Computed values

Compound & Space group & Functional & Result \\
\hline
NaTlZn2F6 & P4/mmm & r2SCAN & hole mass (in the ab plane) 1.1 m_e \\
Hf$_{2}$ON$_{2}$ & P1 & r2SCAN & hole mass (at 23° from [011]) 2.2 m_e; hole mass (at 25° from [110]) 2.9 m_e; hole mass (at 9° from [1−11]) 4.0 m_e \\
Co1 Li4 O6 Pb1 & C2 & r²SCAN+U & hole mass (along b) 1.8 m_e; hole mass (at 6° from the normal to the ab plane) 2.9 m_e; hole mass (at 6° from a) 5.3 m_e \\
Ag2SO4 & I-42m & r2SCAN & hole mass (in the ab plane) 0.88 m_e; hole mass (along c) 2.3 m_e \\